Computed values

With rev-vdW-DF2, we obtain for Ge4SSe2Te (Pm) (uniaxially strained by +4.5% along [010]) an effective mass of electrons of 0.22 m_0.
With r²SCAN, we obtain for GaAlP2 (P-4m2) a mean atomic volume of 20.4 Å3/atom.